Computed values

Compound; Space group; Theory; Result
tetragonal LuAsO4; I4_1/amd; r²SCAN+rVV10; me* 0.43 m_e
trigonal InBP2; P3m1; SCAN; density of states within about 0.2 eV of the Fermi energy 0.076 states/eV per atom